DFT results

* hexagonal Hf2ZrW3N6 (P-6), neutral W-site vacancy (6-fold site), 36 atoms per supercell, pure elements as reference: PET-OMat-S (machine-learned potential) formation energy E_f 1.5 eV
* tetragonal Pb2HfTiO6 (P4mm), neutral O-site vacancy (next to 1 Hf and 1 Ti), 30 atoms per supercell, pure elements as reference: DFT-PBE formation energy E_f 4.8 eV